Calculated properties

LDA predicts that In2Pt (Fm-3m) has a near-Fermi-level density of states (DOS, window half-width ≈ 0.2 eV) of 0.370 states/eV per atom and an avg. Fermi velocity vF of 11.59 10⁵ m/s.

HSE predicts that A15 IrMo3 (-2% uniaxial deformation along [111]) has a calculated band-gap energy of 0.00 eV. In the lab, unstrained IrMo3 (Pm-3n) shows a band gap of 0 eV (a metal, no gap).

MACE-MPA-0 (machine-learned potential) predicts that NbRbSe4Tl2 (I-42m) (P = 1 GPa) (remark: without LO-TO splitting) has a highest-frequency Γ mode without LO–TO splitting of 293 cm^-1.

GGA-PBEsol predicts that Heusler Co2FeIn (Fm-3m) has a magnetic moment per atom of 1.27 μB per atom.